Calculated properties

Compound, Space group, System, Functional, Remark, Result
MnV2O7, Pa-3, element: O, r2SCAN+U, -, surface oxygen vacancy formation energy -0.40 eV
Cr1 Ir3(111), Pm-3m, -, DFT (r2SCAN), "on (111), with the saddle 0.08 eV below the gas", energy barrier for dissociating gaseous H₂O on the surface (r²SCAN) 0.00 eV